Calculated properties

When Ba2TbNbO6 (I4/m) is calculated with r2SCAN meta-GGA, the density is 6.80 g cm⁻³. We ran r2SCAN+U+rVV10 on CsYMnBr6 (P312, No. 149) and found that its calculated lowest direct bandgap is 4.06 eV. We ran r2SCAN meta-GGA on ErZnIn (P6_3/mmc, No. 194) and found that its V/N is 21.9 A^3/atom. When La5NiSn2 (Pbam, No. 55) is calculated with r2SCAN meta-GGA, the Drude plasma energy ħΩ_p is 1.70 eV, the Fermi-surface rms average of vF is 2.35 ×10⁵ m/s, the bulk resistivity × electron mean free path is 42.7 ×10⁻¹⁶ Ω m², the minimum plasma frequency is 1.05 eV, the largest principal plasma frequency is 2.49 eV and the ρ × λ (best axis) is 21.7 ×10⁻¹⁶ Ω m². We ran r2SCAN + SOC on C10H18N4O3 (Cmcm, No. 63) and found that its valence-band spin-splitting energy is 0.00 meV, its linear spin-splitting coefficient for holes is 0.00 eV Å, its conduction-band spin splitting Δc is 0.00 meV and its spin-splitting coefficient αCB is 0.00 eV Å. When Hg(BF4)Cl (C2/m, No. 12) is calculated with r2SCAN+rVV10, the V/N is 16.0 A^3/atom. We ran r2SCAN+rVV10 shifted to the HSE06 gap on C14H13Cl2NO4 (P-1, No. 2) and found that its energy at which direct absorption first reaches 1 per micrometre is 5.15 eV, its calculated optical absorption onset relative to Eg is 0.01 eV, its energy at which direct absorption first reaches 10 per micrometre is 5.16 eV, its coefficient of direct absorption for 589 nm light is 0.00 per μm and its ideal PCE at 0.5 μm absorber thickness (direct transitions only) is 0.0 %. When Zr4Co3Si (Pm) is calculated with r2SCAN meta-GGA, the Drude plasma energy ħΩ_p is 2.05 eV, the Fermi-surface rms average of vF is 2.16 ×10⁵ m/s, the bulk resistivity × electron mean free path is 27.0 ×10⁻¹⁶ Ω m², the minimum plasma frequency is 1.88 eV, the largest principal plasma frequency is 2.26 eV and the ρ × λ (best axis) is 23.1 ×10⁻¹⁶ Ω m². We ran r2SCAN meta-GGA on BaAg2S2 (I4/mmm, No. 139) and found that its ΔHf is -1.03 eV atom⁻¹. When Ba2Au4In3Ge (P-4m2, No. 115) is calculated with r2SCAN meta-GGA, the density of states at the Fermi energy including spin-orbit interaction is 0.55 per eV per atom. We ran r2SCAN meta-GGA on NaEu(CO3)2 (Pmc2_1, No. 26) and found that its effective mass of electrons is 9.30 m_e. When Rb2TcOCl5 (I4mm, No. 107) is calculated with HSE06 hybrid DFT, the calculated band-gap energy is 2.20 eV. We ran r2SCAN meta-GGA on PbY2Si2S8 (Cc, No. 9) and found that its number of electrons in occupied 6s states per Pb atom is 2.0, its occupied Pb 6s band centre relative to the VBM is -6.70 eV, its number of electrons in occupied 6p states per Pb atom is 1.4, its number of electrons in occupied 4d states per Y atom is 1.6, its number of electrons in occupied 3p states per Si atom is 2.2 and its number of electrons in occupied 3p states per S atom is 4.7. We ran r2SCAN meta-GGA on Rh4CuZn5 (P4/mmm) and found that its number of electrons in occupied 4d states per Rh atom is 8.7, its normalized first moment of the occupied Rh 4d projected density of states about EF is -2.03 eV, its number of electrons in occupied 3d states per Cu atom is 9.8, its normalized first moment of the occupied Cu 3d projected density of states about EF is -3.37 eV, its number of electrons in occupied 3d states per Zn atom is 10 and its normalized first moment of the occupied Zn 3d projected density of states about EF is -6.95 eV. We ran r2SCAN meta-GGA on Mg6IrPt2 (P-3m1, No. 164) and found that its L* (CIELAB colour) is 83, its CIELAB a* is 0.00, its b* value is 4 and its colour coordinate C* (CIELAB) is 4. When Ba2LaFe2O7 (I4/mmm, No. 139) is calculated with r2SCAN+U, the Im ε_inter at ħω = 0.5 eV is 2.1, the Im ε_inter at ħω = 0.75 eV is 4.7, the Im ε_inter at ħω = 1 eV is 4.0, the Im ε_inter at ħω = 1.25 eV is 4.1, the Im ε_inter at ħω = 1.5 eV is 2.4 and the Im ε_inter at ħω = 2 eV is 1.2. We ran r2SCAN meta-GGA on La3Pd9PtB2 (P-3m1) and found that its σ_abs/V for a small spherical nanoparticle in water at λ = 400–700 nm is 18 μm²/μm³ and its σ_abs/V for a small spherical nanoparticle in water at λ = 700–1350 nm is 5.3 μm²/μm³. We ran r2SCAN meta-GGA on TiNb2Pd (F-43m, No. 216) and found that its mean Bader atomic volume of titanium is 10.9 Å^3, its mean Bader atomic volume of niobium is 17.4 Å^3 and its mean Bader atomic volume of palladium is 20.6 Å^3. When Nb6VPd (I4/mmm) is calculated with r2SCAN meta-GGA, the fractional change in magnetic moment per fractional change in volume is 7.93 and the bulk modulus −V(∂P/∂V) is 171 GPa. When K3CrNp3S8 (R-3m, No. 166) is calculated with r2SCAN+rVV10, the absolute value of the spin moment μS at the Cr site (SOC included) is 2.99 Bohr magnetons, the absolute value of the spin moment μS at the Np site (SOC included) is 3.24 Bohr magnetons and the net spin moment with SOC is 13.60 μB per formula unit. We ran r2SCAN meta-GGA on YSc2IrO8 (Cmmm, No. 65) and found that its minimum iridium–oxygen bond distance d_min is 1.90 Å, its minimum scandium–oxygen bond distance d_min is 2.01 Å and its minimum yttrium–oxygen bond distance d_min is 2.15 Å. We ran r2SCAN meta-GGA on ScTiCo2 (Fm-3m, No. 225) (remark: metallic, and in good metals electrons carry most of the heat) and found that its bulk modulus divided by modulus of rigidity is 1.66, its P-wave velocity VP is 6.18 km/s, its vt is 3.57 km/s, its mean sound speed is 3.96 km/s, its Debye temperature is 485 K and its κ_min is 1.3 W m-1 K-1. We ran r2SCAN meta-GGA on Zn2Ti3O8 (C2/m, No. 12) and found that its 44 component of the elastic stiffness tensor in Voigt notation is 85.5 GPa, its 55 component of the elastic stiffness tensor in Voigt notation is 75.4 GPa, its 66 component of the elastic stiffness tensor in Voigt notation is 33.6 GPa, its 15 component of the elastic stiffness tensor in Voigt notation is -2.5 GPa, its 25 component of the elastic stiffness tensor in Voigt notation is -9.0 GPa and its 35 component of the elastic stiffness tensor in Voigt notation is -37.3 GPa. When YSbF8 (P2_1/m, No. 11) is calculated with r2SCAN meta-GGA, the electron DOS effective mass is 0.93 m_e, the effective density of states in the conduction band at 300 K is 2.3e+19 per cm³, the energy separation to the next conduction band is 0.79 eV, the hole effective mass is 17 m_e, the density of states effective mass of holes is 17 m_e and the Nv at 300 K is 1.8e+21 per cm³.